* carbon dioxide (space group P6222, #180), 12 GPa: DFT-PBEsol conduction-band effective mass 0.77 m_e